Calculated properties

RPBE run on interstitial C at the metastable form of the coincidence interface of IrAl(110) with O-terminated α-quartz SiO2(0001), one solute atom per 1.27 nm², matched at 10:6 surface cells, rotated by 0°, SiO2 strained by 1.4% and -0.6% (remark: not checked against measurements; an idealized interface, with no sites tried inside the SiO2; the partner has distorted; the clean interface may be only metastable) finished: segregation energy at the most stable site, relative to an interstitial site in bulk IrAl (negative = favourable) = -4.51 eV